Computed values

Q: What does HSE06 (relaxed in HSE06) give for F_O in amorphous In-Ga oxide (In:Ga = 1:1) (n-type limit (E$_F$ at the CBM), ½F$_2$ and ½O$_2$ reservoirs, O site with pre-defect bonds Ga–O 1.89, 1.92, 2.20 Å and In–O 2.16 Å) (remark: a learned potential made the glass; not checked against measurements; one site in one model)?
A: The E$_f$ (q = +1) is -0.84 eV.

Q: What does transition-state theory on rev-vdW-DF2//r2SCAN+rVV10 give for pentakis(dimethylamido)tantalum adsorbed on amorphous SiO2 with 4.1 OH per nm² (1.45 nm² cell, gas at 10 Pa) (remark: not checked against measurements; one patch of a glass that a learned potential made; the slab has a lower form)?
A: The log10(equilibrium coverage) of the molecularly adsorbed species at 250 °C, as a fraction of sites and with reactions neglected is -5.6.

Q: What does RPBE give for L21 InPd$_2$Y (remark: the lattice has imaginary phonons at 295 K in one or more functionals)?
A: The a is 6.872 Å.

Q: What does r2SCAN+rVV10 give for polar orthorhombic (Pca21) Hf$_{0.5}$Zr$_{0.5}$O$_2$ with Ba on 3.12% of the cation sites and compensating vacancies on 1.56% of the O sites ((001) film, +1% biaxial strain, one Zr$_{16}$Hf$_{15}$BaO$_{63}$ SQS)?
A: The mean Ba charge state from Bader partitioning, positive for electron loss is 1.53 e, the mean Hf charge state from Bader partitioning, positive for electron loss is 2.73 e, the mean Zr charge state from Bader partitioning, positive for electron loss is 2.68 e and the mean O charge state from Bader partitioning, positive for electron loss is -1.36 e.

Q: What does RPBE ΔSCF on r2SCAN+rVV10 geometries give for an Al atom (in C2H6Al; bonded to H and 2 C, and to 2 Ni of the surface) of reacted AlMe3 (split into C2H6Al (on Ni and Si) and CH3 (on Si)) on bare NiSi(010), in the setting Pnma, whose b is the shortest axis (coverage 0.89 per nm²) (remark: not checked against measurements; the thin slab distorts; the surface is metastable, as it has a lower form; other products may be lower)?
A: The core-level Al 2p3/2 binding-energy shift (relative to Al bonded to 3 C in gaseous AlMe3, after adding the adsorbate-free surface's work function) is -2.36 eV.

Q: What does transition-state theory on r2SCAN-D4//PBE0-D3(BJ) give for the gas-phase reaction Cu(dmap)2 + HF → CuF(dmap) + Hdmap (dmap: 1-dimethylamino-2-propoxo) (remark: not checked against measurements; the saddle lies below the separated products; the reactants first form a complex; the barrier from the reactants' complex may be much higher)?
A: The base-10 logarithm of the per-molecule reaction rate in s⁻¹ at 200 °C and p(co-reactant) = 100 Pa is 5.0, the base-10 logarithm of the per-molecule reaction rate in s⁻¹ at 300 °C and p(co-reactant) = 100 Pa is 5.9 and the base-10 logarithm of the per-molecule reaction rate in s⁻¹ at 400 °C and p(co-reactant) = 100 Pa is 6.6.

Task: estimate the optB88-vdW//r2SCAN+rVV10 result for the reaction [C4H9O3P]H* + MoO2Cl2 → [C4H9O3P]MoO2Cl* + HCl at a full inhibitor layer of butylphosphonic acid (bound by BuPO3H2 + OH* → PC4H10O3* + H2O; 3.4 per nm²), less one molecule per cell, on a-MoO$_3$ with 4.1 OH/nm² (Mo native oxide model) (A = 1.46 nm² per cell) (remark: not checked against measurements; one patch of a glass that a learned potential made; the reference layer relaxed to a lower form).
Answer: reaction energy to the adsorbed products, relative to the separated reactants -0.63 eV

Q: What does r2SCAN give for alumina (space group R-3c, No. 167) (corundum structure, equibiaxial tensile strain in the (11-20) plane, out-of-plane stress relaxed)?
A: The through-thickness strain at 0.8% equibiaxial strain is -0.4 %, the through-thickness strain at 2% equibiaxial strain is -1.1 %, the through-thickness strain at 4% equibiaxial strain is -2.2 %, the through-thickness strain at 6% equibiaxial strain is -3.3 % and the through-thickness strain at 8% equibiaxial strain is -4.5 %.